DFT results

formula & space group & method & energy ħω_pl of the lowest plasma resonance (highest-conductivity or mean polarisation) [eV] \\
\hline
RbScI3 & P63/mmc & r²SCAN+rVV10, for the best-conducting or the mean polarisation & 1.35 \\
PbZrCl$_{2}$ & P$\bar{6}$m2 & r²SCAN+rVV10, for the best-conducting or the mean polarisation & 1.54 \\